DFT results

At the r2SCAN+rVV10 level, a single Ru adatom on the Ru_0.75Pt_0.25 surface alloy on Ru(0001) (alloyed in the top layer only) (remark: the added element's arrangement is assumed) shows a d(ad–Ru), shortest, most stable site of 2.34 Å, a height above the topmost atom of the clean surface at the most stable adsorption site of 1.52 Å, a Bader charge in the most favourable adsorption site of 0.01 e and an abs(ms) of the adatom from Hirshfeld partitioning, lowest-energy adsorption site of 0.00 Bohr magnetons.
At the rev-vdW-DF2 with HSE06 band edges level, a sodium interstitial defect (Naᵢ) in tetragonal zirconium orthosilicate (I4₁/amd) (using elemental reference phases for the atomic chemical potentials) (remark: a lower state may be missing; not checked against measurements) shows an energy of defect formation with the Fermi level at the gap centre of 1.12 eV and an energetically most favorable charge state, Fermi level halfway between VBM and CBM of 1 e.
According to ωB97M-V//ωB97X-D3(BJ), the gas-phase reaction HfCp2Cl2 + cyclo[CH2SiH2CH2SiH2] → Hf(CH2SiH2CH2SiH2Cl)Cp2Cl (second reactant: a molecular model of a carbosilane ring of two Si; surface modeled: a low-k organosilicate) (remark: not checked against measurements; another of the model's groups binds in the highest saddle, which may lie too low) has an activation enthalpy at 298 K relative to the separated reactants on the singlet surface of 155.8 kJ mol⁻¹.
At the rev-vdW-DF2 level, the reaction Me-amd* → CH3NC(CH3)NCH2* + H* on Ir(111) (Me-amd: N,N'-dimethylacetamidinate) (remark: this method missed its lab check) shows a transition-state energy relative to the adsorbed reactant of 0.68 eV.
According to B2GP-PLYP-D3(BJ)//ωB97X-D3(BJ), the gas-phase dissociation ZrCpF → ZrCp + F (remark: not checked against measurements; a ground state's spin is unsure) has a dissociation energy at 0 K of 7.04 eV.
At the GGA-PBEsol level, polar orthorhombic (Pca21) Hf0.5Zr0.5O2 with Nb on 12.5% of the cation sites and compensating vacancies on 3.12% of the cation sites (stress-free, one quasi-random Zr14Hf13Nb4O64 cell, uniform polarization reversal with oxygen crossing the cation planes, through Pbcm) (remark: the same calculation in r2SCAN+rVV10 missed its lab check; real films switch at far lower fields) shows an intrinsic coercive field from max. dE/dP along the path, forward switching of 17.5 MV/cm and an intrinsic coercive field from the maximum slope of the switching path, backward of 19.3 MV/cm.
At the a mean-field microkinetic model on RPBE//rev-vdW-DF2 (worse than guessing on published processes) level, thermal ALD of Mo on Mo(110) from Mo(C6H6)(CO)3, then CH3CH2OH (doses: 10 Pa for 2 s then 100 Pa for 10 s, with 5 s purges) (remark: this model missed its lab check; the model has no sink for the precursor's carbon, so any that stays limits growth; unlimited, CVD-like growth from an endless supply of gas, with solid C favoured) shows a net Mo atom uptake per ALD cycle at 100 °C of 0.30 atoms/nm².
At the r2SCAN+rVV10 level, a 5-atom Nb cluster on monolayer MoS2 (lowest form found, unreacted with the surface) (remark: this method missed its lab check; rests on an intact structure that is metastable against reacting with the surface) shows an island binding energy per atom with respect to well-separated adatoms (> 0 if bound) of 1.82 eV, an E_detach (one atom to an isolated adatom) of 2.34 eV, an E_form per atom (vs. bulk metal) of 2.30 eV, an average binding energy per atom of the supported cluster, free-atom reference (positive = bound) of 4.46 eV and a fragmentation energy, N → 3 + 2 atoms, both fragments adsorbed of 2.79 eV.
According to r2SCAN+rVV10, SiMe3Cl adsorbed on hydroxylated monoclinic HfO2(001), with 7.6 bridging OH per nm² (molecular adsorption, coverage 0.95 nm⁻²) (remark: at best metastable, as a reacted form is lower in r2SCAN+rVV10) has a minimum Cl-Hf distance between adsorbate Cl and surface Hf of 3.17 Å, a minimum H-bond length, surface O-H···Cl (H···acceptor distance) of 2.50 Å and a largest adsorption-induced change in Si-Cl bond length of 0.044 Å.
At the r²SCAN level, polar orthorhombic (Pca21) HfO2 with Sc on 12.5% of the cation sites and compensating vacancies on 3.12% of the O sites ((001) film at -2% biaxial strain, one quasi-random Hf28Sc4O62 cell, single domain, axis 1 the long one and 3 along the polarization as counted from fluorite) (remark: not checked against measurements) shows a piezoelectric strain coefficient d33,f of a clamped thin film, normal to the film plane of -1.05 pm/V.
At the r2SCAN+rVV10 level, trimethylaluminium adsorbed on bare Co(0001) slab (0.84 nm² supercell) (remark: a lower, reacted state exists; the adsorbed molecule has a nearly broken bond) shows a molecular E_ads, negative for exothermic adsorption of -1.56 eV.
At the rev-vdW-DF2 level, Ni_2 cluster supported on a WS₂ monolayer (most stable cluster geometry obtained, surface reaction not included) (remark: the same calculation in r2SCAN+rVV10 missed its lab check) shows an island binding energy per atom with respect to well-separated adatoms (> 0 if bound) of 0.04 eV, an E_detach (one atom to an isolated adatom) of 0.09 eV and an E_form per atom (vs. bulk metal) of 1.66 eV.
At the r2SCAN+rVV10//rev-vdW-DF2 level, the reaction Cu(Cp)* + H* → Cu* + CpH* on Cu(111) (remark: the same calculation in rev-vdW-DF2 missed its lab check; only an estimate, as no saddle converged) shows a transition-state energy relative to the separately adsorbed reactants of 1.39 eV.
At the LAK on r2SCAN geometries level, an O atom (neighbours Ga at 1.88 Å (which has 5 O), Zn at 1.96 Å (4 O), In at 2.18 Å (5 O); 2.68 Å from the defect) at interstitial H (charge -1; as H on metal; nearest metals In at 1.9 Å, In at 1.9 Å, Ga at 2.8 Å, Ga at 2.8 Å and Zn at 3.2 Å) in amorphous InGaZnO4 (remark: such values missed their lab check; a learned potential made the glass; usually not the lowest form at this charge; includes a lasting rearrangement of the glass) shows a NQCC C_Q for ¹⁷O of 3.22 MHz and an EFG asymmetry parameter η of 0.20.
According to r2SCAN+rVV10//rev-vdW-DF2, CH₂CHCH₂ adsorbed on Al/Co-terminated CoAl(110) (surface cell area 0.91 nm²) (remark: not checked against measurements; lies above a mixture of thinner and denser layers in rev-vdW-DF2; the energy of spin polarization is rev-vdW-DF2's; the slab's lower magnetic state isn't used) has an E_f per adsorbate at 5.5 nm⁻² (average, referenced to CH₄(g) and H₂(g)) of 2.86 eV.
According to r2SCAN+rVV10, a 4-layer stack of BN in Ab Bc Ab Bc stacking (anion positions in capital letters, lowest atomic plane first) (remark: not checked against measurements) has an interlayer binding energy Eb per interface of 21.26 meV Å⁻².